First-principles data

monoclinic K₂BaV₂O₁₆P₄ (Cm, no. 8) was studied in r2SCAN+U, where its formation energy equals -2.65 eV per atom. Within B3LYP, YPt7O15F (R3) is found to have a formation energy of -0.82 eV per atom. Within r2SCAN+rVV10, rhombohedral Te (R-3m, no. 166) is found to have a formation energy of 0.07 eV per atom. When Te (amorphous) is measured, the formation enthalpy is 2.7 kcal/mol (298 K, amorphous precipitate). Within HSE06, triclinic Sn₂MnO₅ (P-1, no. 2) is found to have a formation energy of -1.71 eV per atom. Within r²SCAN, trigonal Zr₃CuS₆ (P31m, no. 157) is found to have a formation energy of -1.59 eV per atom. Within r2SCAN+rVV10, tetragonal TaNa₃Se₄ (P-42₁c, no. 114) is found to have a formation energy of -1.16 eV per atom. Within r²SCAN, tetragonal HfCu₂Rb₂Se₄ (P4₂/mcm, no. 132) is found to have a formation energy of -1.14 eV per atom. Within r²SCAN, Na14Cd3Sb4O20 (P-1) is found to have a formation energy of -1.70 eV per atom. tetragonal Nb₂Ti₃O₁₀ (P4₂/mnm, no. 136) was studied in r2SCAN+U, where its formation energy equals -3.15 eV per atom. Within r2SCAN+rVV10, Cs3HfIBr6 (P4/mbm) is found to have a formation energy of -1.87 eV per atom. Within HSE06, rhombohedral BiNaO₃ (R-3c, no. 167) is found to have a formation energy of -1.09 eV per atom. Hg2InGa2AlS8 (C2/m) was studied in HSE06+D3, where its formation energy equals -0.71 eV per atom. YZrRe2Os2 (C2/m) was studied in r²SCAN, where its formation energy equals -0.37 eV per atom. Within r²SCAN, monoclinic Bi₇La₇CaTeO₃₂ (P2, no. 3) is found to have a formation energy of -2.12 eV per atom. Within HSE06+D3, tetragonal Al₂Be₂CsSbTe₄ (P-42₁m, no. 113) is found to have a formation energy of -0.54 eV per atom. tetragonal In₃ZnPd₃Rh (P4/nmm, no. 129) was studied in r²SCAN, where its formation energy equals -0.54 eV per atom.